Computed values

gas-phase reaction Ge(NiPr2)4 → Ge(NHiPr)(NiPr2)3 + propene | PBE0-D3(BJ) (remark: not checked against measurements) | enthalpy of activation, ΔH‡, at T = 298 K for one step: 257.0 kJ/mol | ΔS^‡ for one step at 298 K, 1 bar: -12 J/(mol K)